Mg3S2Te2Zn in Pmm2 | PET-MAD-S 1.6 (machine-learned potential) | GH: 19.77 GPa | isotropic Young's modulus in the Voigt–Reuss–Hill (VRH) scheme: 52.03 GPa | Poisson's ratio (Hill): 0.316 | isotropic aggregate VP: 4.545 km/s | transverse acoustic velocity vT in polycrystalline form: 2.357 km/s | elastic Debye temperature θD: 262.8 K
CsN3 in R-3m | DFT (PBEsol) | GH: 2.50 GPa | isotropic Young's modulus in the Voigt–Reuss–Hill (VRH) scheme: 7.08 GPa | C11: 16.73 GPa | C12: 9.33 GPa | C13: 12.70 GPa
Rb2LiTcO4 in I-4 | DFT (PBEsol) | GH: 21.24 GPa | isotropic Young's modulus in the Voigt–Reuss–Hill (VRH) scheme: 54.41 GPa | C11: 90.40 GPa | C12: 23.79 GPa | C13: 27.00 GPa
Ti3MoWAl in I4/mmm | EAM (force field) (remark: doubtful: it relaxed to a cell whose proportions differ from the given one's by over 8%) | GH: 56.60 GPa | isotropic Young's modulus in the Voigt–Reuss–Hill (VRH) scheme: 150.0 GPa | highest phonon frequency at q = 0 for the cell used in the calculation: 286.1 cm-1 | ΔH_mix relative to Ti3Mo2Al (P4/mmm) and Ti3W2Al (P4/mmm): 0.251 meV/atom | Poisson's ratio (Hill): 0.325 | isotropic aggregate VP: 5.447 km/s
As2InNaO7 in C2 | DFT (PBEsol) | GH: 36.96 GPa | isotropic Young's modulus in the Voigt–Reuss–Hill (VRH) scheme: 97.56 GPa | Poisson's ratio (Hill): 0.320 | isotropic aggregate VP: 5.557 km/s | transverse acoustic velocity vT in polycrystalline form: 2.859 km/s
Al2Ga3InSb6 in P3m1 | PET-OMat-S (machine-learned potential) | GH: 24.50 GPa | isotropic Young's modulus in the Voigt–Reuss–Hill (VRH) scheme: 61.59 GPa | C11: 76.24 GPa | C12: 28.42 GPa | C13: 20.07 GPa | C33: 90.51 GPa
Al4As2GeSe in I-42m | DFT (PBEsol) | GH: 35.07 GPa | isotropic Young's modulus in the Voigt–Reuss–Hill (VRH) scheme: 89.36 GPa | C11: 96.51 GPa | C12: 51.42 GPa | C13: 49.48 GPa | C33: 99.15 GPa
KO3Ta in Pm-3m | DFT (PBEsol) | GH: 129.3 GPa | isotropic Young's modulus in the Voigt–Reuss–Hill (VRH) scheme: 320.5 GPa | C11: 459.4 GPa | C12: 77.64 GPa | C44: 99.18 GPa [observed: shear modulus = 124 GPa, Young's modulus = 316 GPa, C11 = 393.6 GPa, C12 = 103 GPa (cubic, single crystal, 298 K), C44 = 107.1 GPa]
Al2As3Bi3In4 in P3m1 | PET-OMat-S (machine-learned potential) | GH: 14.32 GPa | isotropic Young's modulus in the Voigt–Reuss–Hill (VRH) scheme: 38.21 GPa | C11: 55.03 GPa | C12: 28.05 GPa | C13: 26.90 GPa | C33: 74.56 GPa
Au4Ca3Sb4Sr in Fmm2 | PET-OMAD-S (machine-learned potential) | GH: 26.23 GPa | isotropic Young's modulus in the Voigt–Reuss–Hill (VRH) scheme: 67.48 GPa | highest phonon frequency at q = 0 for the cell used in the calculation: 187.8 cm-1 | Poisson's ratio (Hill): 0.286 | isotropic aggregate VP: 3.287 km/s | transverse acoustic velocity vT in polycrystalline form: 1.799 km/s
La4O9Y2 in P-3m1 | MACE-MPA-0 (machine-learned potential) | GH: 26.88 GPa | isotropic Young's modulus in the Voigt–Reuss–Hill (VRH) scheme: 74.79 GPa | C11: 187.3 GPa | C12: 125.8 GPa | C13: 78.41 GPa | C33: 131.0 GPa
O4PtSn in I4_1md | MACE-MPA-0 (machine-learned potential) | GH: 69.98 GPa | isotropic Young's modulus in the Voigt–Reuss–Hill (VRH) scheme: 185.3 GPa | C11: 317.9 GPa | C12: 31.27 GPa | C13: 134.7 GPa | C33: 391.3 GPa
GaMgO4Sc in Imma | PET-OMAD-S (machine-learned potential) | GH: 92.87 GPa | isotropic Young's modulus in the Voigt–Reuss–Hill (VRH) scheme: 235.5 GPa | Poisson's ratio (Hill): 0.268 | isotropic aggregate VP: 8.141 km/s | transverse acoustic velocity vT in polycrystalline form: 4.584 km/s | elastic Debye temperature θD: 684.9 K
Al2SSeTe in Cc | DFT (PBEsol) | GH: 18.33 GPa | isotropic Young's modulus in the Voigt–Reuss–Hill (VRH) scheme: 45.24 GPa | highest phonon frequency at q = 0 for the cell used in the calculation: 465.6 cm-1 | ΔH_mix relative to Al2SSe2 (Imm2) and Al2STe2 (Imm2): 8.047 meV/atom | Poisson's ratio (Hill): 0.234 | isotropic aggregate VP: 3.757 km/s
K4Li4SSeTe2 in I4mm | HSEsol+SOC | GH: 15.44 GPa | isotropic Young's modulus in the Voigt–Reuss–Hill (VRH) scheme: 38.29 GPa | highest phonon frequency at q = 0 for the cell used in the calculation: 396.4 cm-1 | ΔH_mix relative to K2Li2SeTe (P4mm) and K2Li2STe (P4mm): -0.095 meV/atom | Poisson's ratio (Hill): 0.240 | isotropic aggregate VP: 3.900 km/s
GaMo6Ti in Amm2 | DFT (PBEsol) | GH: 93.48 GPa | isotropic Young's modulus in the Voigt–Reuss–Hill (VRH) scheme: 247.0 GPa | Poisson's ratio (Hill): 0.321 | isotropic aggregate VP: 6.128 km/s | transverse acoustic velocity vT in polycrystalline form: 3.146 km/s | elastic Debye temperature θD: 423.2 K
PtTiY in P4/nmm | PET-OMat-S (machine-learned potential) | GH: 30.12 GPa | isotropic Young's modulus in the Voigt–Reuss–Hill (VRH) scheme: 81.96 GPa | C11: 137.7 GPa | C12: 63.99 GPa | C13: 81.74 GPa | C33: 158.3 GPa
GaSbTeZn in R3m | PET-MAD-S 1.6 (machine-learned potential) | GH: 25.92 GPa | isotropic Young's modulus in the Voigt–Reuss–Hill (VRH) scheme: 65.41 GPa | C11: 84.83 GPa | C12: 28.11 GPa | C13: 23.08 GPa | C33: 93.86 GPa
Au2CsK2P2Rb in Pm | PET-OMat-S (machine-learned potential) | GH: 5.77 GPa | isotropic Young's modulus in the Voigt–Reuss–Hill (VRH) scheme: 15.46 GPa | highest phonon frequency at q = 0 for the cell used in the calculation: 287.8 cm-1 | ΔH_mix relative to RbKAuP (P21/m) and CsKAuP (P21/m): 2.628 meV/atom | Poisson's ratio (Hill): 0.339 | isotropic aggregate VP: 2.215 km/s
LiNaS in P4_2/mmc | DFT (PBEsol) | GH: 14.24 GPa | isotropic Young's modulus in the Voigt–Reuss–Hill (VRH) scheme: 37.62 GPa | C11: 63.10 GPa | C12: 22.55 GPa | C13: 19.64 GPa
Ni2P2Zr in P-3m1 | PET-OMat-S (machine-learned potential) | GH: 58.11 GPa | isotropic Young's modulus in the Voigt–Reuss–Hill (VRH) scheme: 154.9 GPa | C11: 241.5 GPa | C12: 111.5 GPa | C13: 108.0 GPa | C33: 253.0 GPa
AgAuCu10 in C2/m | MACE-MPA-0 (machine-learned potential) | GH: 43.73 GPa | isotropic Young's modulus in the Voigt–Reuss–Hill (VRH) scheme: 117.7 GPa | highest phonon frequency at q = 0 for the cell used in the calculation: 224.0 cm-1 | ΔH_mix relative to Cu5Au (Cmmm) and Cu5Ag (Cmmm): -0.795 meV/atom | Poisson's ratio (Hill): 0.345 | isotropic aggregate VP: 4.313 km/s
As3BGa3N in Pmm2 | PET-OMat-S (machine-learned potential) | GH: 53.84 GPa | isotropic Young's modulus in the Voigt–Reuss–Hill (VRH) scheme: 134.5 GPa | Poisson's ratio (Hill): 0.249 | hardness (Vickers, empirical estimate): 8.130 GPa | isotropic aggregate VP: 5.489 km/s | transverse acoustic velocity vT in polycrystalline form: 3.172 km/s
Al5NP4 in R3m | PET-OMAD-S+D3(BJ) (machine-learned potential) | GH: 41.46 GPa | isotropic Young's modulus in the Voigt–Reuss–Hill (VRH) scheme: 109.0 GPa | C11: 150.8 GPa | C12: 71.35 GPa | C13: 59.75 GPa | C33: 204.6 GPa